First-principles data

compound; space group; system; theory; remark; isotropic ¹⁷⁷Hf hyperfine coupling a [MHz]; axial ¹⁷⁷Hf hyperfine coupling b (A∥ = a + 2b) [MHz]
monoclinic HfO2; P21/c; Sc on Hf's site next to Zr on Hf's site, charge +1, spin 1, about C1 symmetry, nucleus: Hf with 7 O at 2.04 to 2.24 Å, 2.16 Å from the atom with the most spin; r²SCAN on HSE06 geometries; the isotropic part lacks core polarization; -8.91; -0.32